Task: estimate the r2SCAN-D4/SMD//B3LYP-D4 result for the aqueous cleavage of the In-N bond of In(OH)2(H2O)-NH2 (a cluster model of InN) by OH⁻ (3 further explicit waters, etchant at 1 mol/L, hydrolysis) (remark: this method missed its lab check; the metal has fewer neighbors than in many solids, so may react far more easily than its film; the metal may hold too few waters; ωB97M-V's barriers on metals are below measured ones).
Answer: overall free-energy barrier ΔG‡ (25 °C, largest climb from the reactants or any earlier minimum) 31.1 kJ/mol and log10 of the reaction rate per bond in 1/s from the Eyring equation at 25 °C with 1 M etchant 7.4

Task: estimate the ωB97M-V/SMD//B3LYP-D4 result for the aqueous cleavage of the Si-O bond of SiF3-OAs(OH)2 (a cluster model of arsenic-doped oxide) by acid hydrolysis with H3O⁺ (plus 3 explicit H2O, etchant conc. 1 M, proceeding associatively) (remark: this method missed its lab check; probably too high, as the hydronium must stay beside the bond).
Answer: overall free-energy barrier ΔG‡ (25 °C, largest climb from the reactants or any earlier minimum) 59.1 kJ/mol, log10 of the reaction rate per bond in 1/s from the Eyring equation at 25 °C with 1 M etchant 2.4 and log_10 of the per-bond second-order Eyring rate constant (M⁻¹ s⁻¹) at 25 °C in the dilute limit 2.4

Task: estimate the ωB97M-V/C-PCM//B3LYP-D4 result for the aqueous cleavage of the Sn-O bond of Sn(CH3)(OH)2-OSn(OH)2CH3 (a cluster model of a tin-oxo resist) by HF2⁻ (3 additional explicit water molecules, 1 M etchant, pathway in which the metal first binds the incoming group) (remark: this method missed its lab check; the metal has fewer neighbors than in many solids, so may react far more easily than its film; the metal may hold too few waters; ωB97M-V's barriers on metals are below measured ones; forms with a further bridge, which can be much lower, were left out).
Answer: overall free-energy barrier ΔG‡ (25 °C, largest climb from the reactants or any earlier minimum) 36.0 kJ/mol and log10 of the reaction rate per bond in 1/s from the Eyring equation at 25 °C with 1 M etchant 6.5

Q: What does LC-ωPBE-D3(BJ)/SMD//B3LYP-D4 give for the aqueous cleavage of the Si-N bond of Si(NH2)-NH at a corner of the cage Si4(NH)6, whose other corners bear H (a cluster model of silicon nitride) by water (associative reaction in pure water with 3 more waters included explicitly) (remark: this method missed its lab check; ωB97M-V's Si-N barriers are far below those from measured etch rates)?
A: The overall free-energy barrier ΔG‡ (25 °C, largest climb from the reactants or any earlier minimum) is 74.7 kJ/mol and the common logarithm of the transition-state theory (TST) rate per bond per second in pure water at 25 °C is -0.3.

Q: What does ωB97M-V/C-PCM//B3LYP-D4 give for the wet-etch step in which aqueous HF₂⁻ cleaves the Ge-H bond of the Ge cluster model GeH(GeH₃)₂-H (1 further explicit water, etchant at 1 mol/L, direct path with no adduct) (remark: this method missed its lab check; with so few waters the separated reactants lie too high, so the etchant seems too reactive; ωB97M-V's barriers for Ge and SiGe are far above those from measured etch rates)?
A: The overall free-energy barrier ΔG‡ (25 °C, largest climb from the reactants or any earlier minimum) is 140.4 kJ/mol and the log10 of the reaction rate per bond in 1/s from the Eyring equation at 25 °C with 1 M etchant is -11.8.

Q: What does LC-ωPBE-D3(BJ)/SMD//B3LYP-D4 give for the aqueous cleavage of the Hf-O bond of Hf(OH)3-OZr(OH)3 (a cluster model of doped or mixed HfO2) by H3PO4 (1 M etchant, 3 extra explicit solvent waters, competing path to the lowest found, bond from metal to incoming group forms first) (remark: this method missed its lab check; the metal has fewer neighbors than in many solids, so may react far more easily than its film; the metal may hold too few waters; ωB97M-V's barriers on metals are below measured ones; forms with a further bridge, which can be much lower, were left out)?
A: The overall free-energy barrier ΔG‡ (25 °C, largest climb from the reactants or any earlier minimum) is 84.9 kJ/mol.

Q: What does PBE0-D3(BJ)/SMD//B3LYP-D4 give for Si–Cl bond cleavage by OH⁻ in aqueous solution in the Si(OSiH₃)(OH)₂-Cl cluster model of SiO₂ with residual Cl (adduct-free direct pathway, 1 M etchant, 3 added explicit waters) (remark: this method missed its lab check)?
A: The overall free-energy barrier ΔG‡ (25 °C, largest climb from the reactants or any earlier minimum) is 53.1 kJ/mol and the log10 of the reaction rate per bond in 1/s from the Eyring equation at 25 °C with 1 M etchant is 3.5.

Task: estimate the r2SCAN-D4/SMD//B3LYP-D4 result for the aqueous cleavage of the Si-N bond of Si(NH2)3-NH2 (a cluster model of silicon nitride) by NH2OH (by its O) (microsolvated by 3 extra waters, 1 mol/L etchant, associative route, not the most favorable path found) (remark: this method missed its lab check; ωB97M-V's Si-N barriers are far below those from measured etch rates).
Answer: overall free-energy barrier ΔG‡ (25 °C, largest climb from the reactants or any earlier minimum) 54.9 kJ/mol

Q: What does LC-ωPBE-D3(BJ)/SMD//B3LYP-D4 give for HF-assisted hydrolysis of the Ge–Ge bond in the germanium cluster model GeH₂(GeH₃)-GeH₃ in aqueous solution (3 extra explicit H2O, [etchant] = 1 M, direct, adduct-free alternative to the lowest pathway found) (remark: this method missed its lab check; rough, as a constrained structure stands in for a saddle; ωB97M-V's barriers for Ge and SiGe are far above those from measured etch rates)?
A: The overall free-energy barrier ΔG‡ (25 °C, largest climb from the reactants or any earlier minimum) is 186.4 kJ/mol.

Q: What does PBE0-D3(BJ)/SMD//B3LYP-D4 give for the attack by water, facilitated by aqueous H₂PO₄⁻, that cleaves the Si–N linkage of a Si(NH₂)₃-NHSiH₃ cluster representing silicon nitride (plus 3 explicit H2O, etchant conc. 1 M, proceeding associatively) (remark: this method missed its lab check; another path, with a much lower barrier, may be taken instead; ωB97M-V's Si-N barriers are far below those from measured etch rates)?
A: The overall free-energy barrier ΔG‡ (25 °C, largest climb from the reactants or any earlier minimum) is 36.4 kJ/mol and the log10 of the reaction rate per bond in 1/s from the Eyring equation at 25 °C with 1 M etchant is 6.4.

Q: What does PBE0-D3(BJ)/SMD//B3LYP-D4 give for H₂F₃⁻-induced splitting of Si(OH)₃-OSi(OH)₃ (SiO₂ model cluster) at its Si–O bond under aqueous conditions (plus 3 explicit H2O, etchant conc. 1 M, proceeding associatively) (remark: this method missed its lab check)?
A: The overall free-energy barrier ΔG‡ (25 °C, largest climb from the reactants or any earlier minimum) is 41.7 kJ/mol and the log10 of the reaction rate per bond in 1/s from the Eyring equation at 25 °C with 1 M etchant is 5.5.

Q: What does PBE0-D3(BJ)/SMD//B3LYP-D4 give for the aqueous cleavage of the Si-N bond of Si(NH2)2-NH in the ring Si(NH2)2NH(SiH2NH) (a cluster model of silicon nitride) by HF2⁻ (3 further explicit waters, etchant at 1 mol/L, associative path) (remark: this method missed its lab check; ωB97M-V's Si-N barriers are far below those from measured etch rates)?
A: The overall free-energy barrier ΔG‡ (25 °C, largest climb from the reactants or any earlier minimum) is 43.0 kJ/mol and the log10 of the reaction rate per bond in 1/s from the Eyring equation at 25 °C with 1 M etchant is 5.3.

Q: What does ωB97M-V/SMD//B3LYP-D4 give for the aqueous cleavage of the Si-N bond of Si(NH2)3-NHSiH3 (a cluster model of silicon nitride) by F⁻ (3 further explicit waters, etchant at 1 mol/L, associative path) (remark: this method missed its lab check; ωB97M-V's Si-N barriers are far below those from measured etch rates)?
A: The overall free-energy barrier ΔG‡ (25 °C, largest climb from the reactants or any earlier minimum) is 85.3 kJ/mol, the log10 of the reaction rate per bond in 1/s from the Eyring equation at 25 °C with 1 M etchant is -2.2 and the log_10 of the per-bond second-order Eyring rate constant (M⁻¹ s⁻¹) at 25 °C in the dilute limit is -2.2.

Q: What does ωB97M-V/SMD//B3LYP-D4 give for the aqueous cleavage of the Si-O bond of Si(OH)2-O in the ring Si(OH)2O(SiH2O)4 (a cluster model of SiO2) by HF2⁻ (plus 3 explicit H2O, etchant conc. 1 M, proceeding associatively) (remark: this method missed its lab check)?
A: The overall free-energy barrier ΔG‡ (25 °C, largest climb from the reactants or any earlier minimum) is 47.1 kJ/mol, the log10 of the reaction rate per bond in 1/s from the Eyring equation at 25 °C with 1 M etchant is 4.5 and the log_10 of the per-bond second-order Eyring rate constant (M⁻¹ s⁻¹) at 25 °C in the dilute limit is 4.5.

Q: What does ωB97M-V/C-PCM//B3LYP-D4 give for the aqueous cleavage of the Si-Br bond of Si(SiH3)3-Br (a cluster model of silicon after a halogen's etch) by water (helped by F⁻) (plus 3 explicit H2O, etchant conc. 1 M, proceeding associatively) (remark: this method missed its lab check; rough, as its top isn't a saddle)?
A: The overall free-energy barrier ΔG‡ (25 °C, largest climb from the reactants or any earlier minimum) is 32.1 kJ/mol and the log10 of the reaction rate per bond in 1/s from the Eyring equation at 25 °C with 1 M etchant is 7.2.

Q: What does ωB97M-V/C-PCM//B3LYP-D4 give for the aqueous cleavage of the Si-Cl bond of SiH(SiH3)2-Cl (a cluster model of silicon after a halogen's etch) by OH⁻ (3 further explicit waters, etchant at 1 mol/L, direct path with no adduct) (remark: this method missed its lab check; rough, as its top isn't a saddle)?
A: The overall free-energy barrier ΔG‡ (25 °C, largest climb from the reactants or any earlier minimum) is 39.2 kJ/mol and the log10 of the reaction rate per bond in 1/s from the Eyring equation at 25 °C with 1 M etchant is 5.9.